Simulation summary

[DD-PBE0 on HSE06 geometries] hafnium zirconate (Pc, #7), strontium replacing hafnium next to nitrogen replacing oxygen (Sr_Hf–N_O), polar orthorhombic phase, Hf and Zr in alternate (001) planes, charge +2, spin 1/2, on the O site with 2 Hf and 1 Zr at a mean 2.11 Å, about C1 symmetry, nucleus: Zr with 6 O at 1.99 to 2.48 Å and 1 N at 2.23 Å, 2.23 Å from the atom with the most spin (remark: the isotropic part is numerically unsure by about 3 MHz; the isotropic part lacks core polarization): isotropic ⁹¹Zr hyperfine coupling a = -18.2 MHz
[HSE06 hybrid DFT] baddeleyite (zirconium(IV) oxide), fluorine replacing oxygen next to aluminum replacing zirconium (F_O–Al_Zr), charge +1, spin 1/2, on the O site with 3 Zr at a mean 2.09 Å, about C1 symmetry, nucleus: Zr with 7 O at 2.03 to 2.32 Å, 2.13 Å from the atom with the most spin (remark: a lower, rearranged state exists; the isotropic part is numerically unsure by about 3 MHz; the isotropic part lacks core polarization): isotropic ⁹¹Zr hyperfine coupling a = 13.8 MHz
[PBEsol on HSE06 geometries] cubic yttrium sesquioxide (Ia-3, #206), zirconium replacing yttrium next to silicon replacing yttrium (Zr_Y–Si_Y), charge +1, spin 1/2, on the Y site with 6 O at a mean 2.28 Å and the Y site with 6 O at a mean 2.28 Å, about C1 symmetry, nucleus: Zr with 6 O at 2.05 to 2.76 Å, part of the defect and with the most spin (remark: hardly checked against measurements for such a metal; this charge is never the stable one; much of the isotropic part may be the PAW potential's error; the isotropic part is numerically unsure by about 3 MHz; the orbital term is left out, and may be large; the isotropic part lacks core polarization): isotropic ⁹¹Zr hyperfine coupling a = -138 MHz
[HSE06 hybrid DFT] sapphire (aluminum(III) oxide), zirconium replacing aluminum next to yttrium replacing aluminum (Zr_Al–Y_Al), charge -1, spin 1, about C1 symmetry, nucleus: Zr with 6 O at 2.09 to 2.22 Å, part of the defect and with the most spin (remark: hardly checked against measurements for such a metal; much of the isotropic part may be the PAW potential's error; the isotropic part is numerically unsure by about 3 MHz; the orbital term is left out, and may be large; the isotropic part lacks core polarization): isotropic ⁹¹Zr hyperfine coupling a = 63.4 MHz
[PBEsol on HSE06 geometries] wurtzite aluminium nitride (P6₃mc, #186), zirconium replacing aluminum next to zirconium replacing aluminum (Zr_Al–Zr_Al), charge -1, spin 1/2, about Cs symmetry, nucleus: Zr with 5 N at 2.11 to 2.62 Å, part of the defect and with the most spin (remark: hardly checked against measurements for such a metal; much of the isotropic part may be the PAW potential's error; the isotropic part is numerically unsure by about 3 MHz; the orbital term is left out, and may be large; the isotropic part lacks core polarization): isotropic ⁹¹Zr hyperfine coupling a = 14.9 MHz
[DD-PBE0 on HSE06 geometries] ZrSiO4 (I41/amd), Al on Si's site next to F on O's site, charge -1, spin 1/2, about Cs symmetry, nucleus: Zr with 7 O at 2.16 to 2.34 Å and 1 F at 2.25 Å, with the most spin (remark: hardly checked against measurements for such a metal; much of the isotropic part may be the PAW potential's error; the isotropic part is numerically unsure by about 3 MHz; the orbital term is left out, and may be large; the isotropic part lacks core polarization): isotropic ⁹¹Zr hyperfine coupling a = 186 MHz